- AgNb3V5 (Imm2): PET-OMat-S (machine-learned potential) bulk modulus 162 GPa
- ordered Ga0.5Al0.5N (C2/m): PBEsol bulk modulus 152 GPa
- AgMg2Ni (Fm-3m): PBEsol bulk modulus 83 GPa
- AsBi2Ga3 (P4/mmm): PET-OMAD-S (machine-learned potential) bulk modulus 53 GPa
- NbCo8 (I4/mmm): SevenNet-l3i5 (machine-learned potential) bulk modulus 190 GPa
- Cu3P2Sc (P-3m1): r2SCAN bulk modulus 126 GPa
- Ag12Al5Zn (P-62m): MACE-MPA-0 (machine-learned potential) bulk modulus 88 GPa
- ordered Mg1.5Zn0.5Hf2Co3 (Pm): PET-OMat-S (machine-learned potential) bulk modulus 109 GPa